- (112)-oriented tetragonal Be1 Hg1 Te2 surface (space group P42/m): r²SCAN+rVV10 surface energy per unit area 0.29 J/m2
- (10-14)-oriented rhombohedral F12 In1 Mo3 surface (space group R-3): r²SCAN (remark: may be polar) surface energy per unit area 0.96 J/m2
- (11-20)-oriented rhombohedral Al1 Cu1 La2 O6 surface (space group R-3): r²SCAN+U surface energy per unit area 1.32 J/m2
- (10-12)-oriented trigonal Ge1 S4 V2 surface (space group P-3m1): r²SCAN surface energy per unit area 0.56 J/m2
- (11-2)-oriented monoclinic Cr4 Fe1 Na1 S8 surface (space group Cm): r²SCAN (remark: may be polar) surface energy per unit area 0.47 J/m2
- (11-20)-oriented rhombohedral Fe1 Na1 Se2 surface (space group R3): r²SCAN+rVV10 (remark: may be polar) surface energy per unit area 0.44 J/m2
- (001)-oriented tetragonal Cs1 Cu1 Ge1 S4 surface (space group P42/mnm): r²SCAN surface energy per unit area 0.15 J/m2
- (10-1)-oriented monoclinic H6 Na3 V1 surface (space group P21/c): r²SCAN+rVV10 (remark: perhaps lowered by a distortion) surface energy per unit area 0.46 J/m2
- (102)-oriented orthorhombic C5 Re4 Ta1 surface (space group Amm2): r²SCAN surface energy per unit area 3.33 J/m2
- (110)-oriented cubic Ba2 Ge1 surface (space group Fm-3m): r²SCAN surface energy per unit area 0.45 J/m2
- (20-21)-oriented hexagonal Co3 Ga1 Ge2 V3 surface (space group P-62m): r²SCAN surface energy per unit area 1.94 J/m2
- (311)-oriented cubic Fe2 Ga1 Ti1 surface (space group Fm-3m): r²SCAN surface energy per unit area 1.84 J/m2
- (103)-oriented monoclinic Al2 Ge2 O7 surface (space group P2/m): r²SCAN surface energy per unit area 1.23 J/m2
- (010)-oriented monoclinic Cs3 Se3 Si1 surface (space group C2/m): r²SCAN surface energy per unit area 0.23 J/m2
- tetragonal NbP (niobium phosphide) (space group I41md), (102)-oriented surface: r²SCAN surface energy per unit area 2.46 J/m2
- LaTaON2 (space group Ima2), (211) surface: r²SCAN+rVV10 surface energy per unit area 1.74 J/m2
- (100)-oriented rock-salt magnesium polonide surface: r²SCAN surface energy per unit area 0.24 J/m2
- Cr2Ru3Al (space group P-3m1), (0001) surface: r²SCAN surface energy per unit area 2.84 J/m2
- LaCo4Ru (space group Cmmm), (011) surface: GGA-PBEsol surface energy per unit area 2.03 J/m2
- (010)-oriented orthorhombic Ca2 Ni2 O5 surface (space group Pbam): r²SCAN surface energy per unit area 0.88 J/m2
- (110)-oriented monoclinic Mo1 O7 Pt2 surface (space group C2): r²SCAN surface energy per unit area 1.33 J/m2
- (101)-oriented tetragonal B1 Co1 Ni1 surface (space group P4/mbm): r²SCAN surface energy per unit area 2.59 J/m2
- (110)-oriented orthorhombic Cr2 Cu1 Mn2 S8 V1 surface (space group Imm2): r²SCAN surface energy per unit area 0.50 J/m2
- (11-3)-oriented double perovskite Ca2ScOsO6 surface: r²SCAN surface energy per unit area 1.55 J/m2